First-principles data

| Crystal | Space group | Theory | Drude plasma energy ħΩ_p [eV] | Root mean square (RMS) electron velocity on the Fermi surface [×10⁵ m/s] | Resistivity–mean free path product (ρλ) [×10⁻¹⁶ Ω m²] | Smallest principal plasma frequency [eV] | Plasma frequency along the direction where it is highest [eV] | ρ × λ (best axis) [×10⁻¹⁶ Ω m²] |
|---|---|---|---|---|---|---|---|---|
| VGe2 | I4/mmm | r²SCAN | 4.75 | 5.62 | 12.8 | 3.97 | 5.09 | 11.6 |